Simulation summary

Si_Al at the Σ5 (310)[001] STGB of CsCl-type IrAl, substituting for Al 2.0 Å from the boundary plane, one solute atom per 0.85 nm² / DFT (r2SCAN) (remark: not checked against measurements) / segregation energy from a substitutional site in bulk IrAl (negative if bound) -0.64 eV